r2SCAN meta-GGA run on K3CeP2S8 in #14 finished: magnetic moment per atom = 0.1 μB/atom
DFT-LDA run on NpAs in Fm-3m finished: magnetic moment per atom = 1.8 μB/atom